Task: estimate the DD-PBE0 on HSE06 geometries result for the oxygen vacancy adjacent to yttrium replacing hafnium (VO–YHf) in polar orthorhombic HfO2 in Pca21 (S = 1/2 center of charge +2 and roughly C1 symmetry, on the O site coordinated by 3 Hf at 2.10 Å on average) (remark: the electron may be partly the host's own).
Answer: net spin on all the Hf atoms -0.03 electrons, net spin on all the O atoms 1.03 electrons and net spin on all the Y atoms 0.00 electrons